| Crystal | Space group | System | Theory | Remark | Result | experiment |
|---|---|---|---|---|---|---|
| FeMgO₈S₂ | Amm2, #38 | periodic 2/2 multilayer | MACE-MPA-0 (machine-learned potential) | - | G_VRH 36.82 GPa; Young's modulus E in the Hill approximation 92.62 GPa; ν (Hill average) 0.258; polycrystalline P-wave velocity 5.992 km s⁻¹; transverse acoustic velocity v_T in polycrystalline form 3.424 km s⁻¹; elastic Debye temperature θ_D 494.8 K | - |
| HfN₆Nb₂TaZr₂ | P3m1, #156 | periodic 1/1 multilayer | PET-OMat-S (machine-learned potential) | - | G_VRH 105.3 GPa; Young's modulus E in the Hill approximation 279.0 GPa; elastic modulus C11 397.4 GPa; elastic modulus C12 178.8 GPa; elastic modulus C13 223.1 GPa; elastic modulus C33 350.5 GPa | - |
| GeSiTe₂Th₂ | P4/mmm, #123 | periodic 1/1 multilayer | DFT-PBEsol | - | G_VRH 50.29 GPa; Young's modulus E in the Hill approximation 126.0 GPa; ν (Hill average) 0.253; polycrystalline P-wave velocity 4.167 km s⁻¹; transverse acoustic velocity v_T in polycrystalline form 2.397 km s⁻¹; elastic Debye temperature θ_D 267.8 K | - |
| rutile TiO2 | P42/mnm | - | DFT (LDA) | - | G_VRH 111.6 GPa; Young's modulus E in the Hill approximation 291.7 GPa; elastic modulus C11 294.9 GPa; elastic modulus C12 231.0 GPa; elastic modulus C13 180.1 GPa; elastic modulus C33 535.8 GPa | shear modulus = 111 GPa (rutile), Young's modulus = 290 GPa (rutile), C11 = 271.4 GPa (rutile, single crystal, 298 K, adiabatic), C12 = 177.96 GPa (rutile, single crystal, 298 K), C13 = 150 GPa (rutile), C33 = 469.9 GPa (rutile, single crystal) |
| Mo₂NbTaW₂ | Amm2, #38 | periodic 1/1 multilayer | SevenNet-l3i5 (machine-learned potential) | - | G_VRH 57.22 GPa; Young's modulus E in the Hill approximation 159.7 GPa | - |
| SiGe | Pmma | 4 + 4 superlattice | Tersoff (force field) | - | G_VRH 55.32 GPa; Young's modulus E in the Hill approximation 136.7 GPa | - |
| FeNi₂ | P6̄m2, #187 | - | PET-OMat-S (machine-learned potential) | - | G_VRH 77.65 GPa; Young's modulus E in the Hill approximation 201.1 GPa; elastic modulus C11 275.9 GPa; elastic modulus C12 129.5 GPa; elastic modulus C13 82.19 GPa; elastic modulus C33 332.4 GPa | - |
| Ti2TaNbMo4 | P21/m | 2 + 2 superlattice | MACE-MPA-0 (machine-learned potential) | - | G_VRH 65.09 GPa; Young's modulus E in the Hill approximation 177.2 GPa | - |
| zinc-blende aluminium arsenide | - | - | DFT-PBEsol | - | G_VRH 39.38 GPa; Young's modulus E in the Hill approximation 99.99 GPa; elastic modulus C11 107.8 GPa; elastic modulus C12 54.57 GPa; elastic modulus C44 51.23 GPa; ν (Hill average) 0.270 | shear modulus = 44 GPa, Young's modulus = 116 GPa, C11 = 119.3 GPa (zinc blende, 300 K), C12 = 57 GPa (zincblende, 298 K), C44 = 57 GPa (zincblende, 298 K), Poisson's ratio = 0.27 |
| MgO₆Sn₂Zn | Pm, #6 | periodic 1/1 multilayer | rigid-ion Morse (force field) | doubtful: it relaxed to a cell whose proportions differ from the given one's by over 8% | G_VRH 51.75 GPa; Young's modulus E in the Hill approximation 137.4 GPa; ν (Hill average) 0.327; polycrystalline P-wave velocity 5.881 km s⁻¹; transverse acoustic velocity v_T in polycrystalline form 2.979 km s⁻¹; elastic Debye temperature θ_D 433.7 K | - |
| CN₂NbTaTi | P1, #1 | periodic 2/2 multilayer | PET-OMAD-S (machine-learned potential) | - | G_VRH 133.4 GPa; Young's modulus E in the Hill approximation 340.0 GPa; ν (Hill average) 0.274; polycrystalline P-wave velocity 6.901 km s⁻¹; transverse acoustic velocity v_T in polycrystalline form 3.849 km s⁻¹; elastic Debye temperature θ_D 571.7 K | - |
| Cd₂S₃TeZn₂ | Pmm2, #25 | - | PET-MAD-S 1.6+D3(BJ) (machine-learned potential) | - | G_VRH 22.02 GPa; Young's modulus E in the Hill approximation 59.01 GPa | - |